Calculations on manganese titanium oxide (MnTi₃O₆) (P1) with r2SCAN+U yield an average volume per atom of 10.8 A^3/atom.
Calculations on Li₂TeF₆ (P-31m) with r2SCAN yield a formation energy per atom of -2.61 eV/atom.
Calculations on cesium palladium telluride (CsPd₆Te₂) (P4/mmm) with r2SCAN yield an average volume per atom of 22.6 A^3/atom.
With r2SCAN+rVV10, against HSE06's band edges, we obtain for a H interstitial defect in α-stannous sulfide a donor transition level below the conduction band minimum of 0.29 eV, an acceptor CTL w.r.t. VBM of 0.88 eV, an energy separation between the deepest defect level and the nearest band edge of 0.29 eV and a ΔE_form(H_i, q = +1) at the VBM of 0.90 eV.
Calculations on cadmium aluminum telluride (Cd₂Al₂Te₅) (C2) with HSE06+D3 yield a calculated minimum direct band gap of 2.43 eV, a calculated E_g (with SOC) of 2.19 eV, a mass density of 5.44 g/cc and a decomposition energy ΔE_d (compound minus competing phases) of 14 meV per atom.
Calculations on a (100)-oriented surface of ScNi₄Sn intermetallic (F-43m) with RPBE yield a non-dissociative N₂ adsorption energy with the RPBE functional of -0.26 eV.
Calculations on AlMn₈Si₁₅O₄₀ (P1) with r2SCAN+U yield a mass density of 4.07 g/cc and a decomposition energy ΔE_d (compound minus competing phases) of 84 meV per atom.
With derived from a search for surface states (r2SCAN), we obtain for corundum-type diindium trioxide (R-3c) (remark: may differ on a face or cut of like energy) a semi-local surface gap normalised to the bulk value, E_g,surf/E_g,bulk of 80 %.
Calculations on lithium borocarbide (LiBC) (P4/mbm) with HSE06 yield a calculated band gap of 0.00 eV.
Calculations on a (001)-oriented surface of NiIn₃ intermetallic (I4/mmm) with RPBE (remark: relaxed again to a volume 8% larger than its try's) yield a RPBE ΔE_ads(*H) of 0.41 eV.
Calculations on a (010)-oriented surface of titanium aluminum silicide (TiAlSi) (Cmcm) (slab: large) with RPBE yield a RPBE ΔE_ads(*H) of 0.18 eV.
With r2SCAN, we obtain for a (010)-oriented surface of rubidium hafnium titanium oxide (Rb₃₂HfTi₇O₃₂) (P1) a surface energy γ of 0.47 J m⁻².